Computed values

| Compound | Method | Remark | top zone-centre optical mode [cm-1] |
|---|---|---|---|
| Td-tungsten telluride | optB88-vdW | without LO-TO splitting | 227 |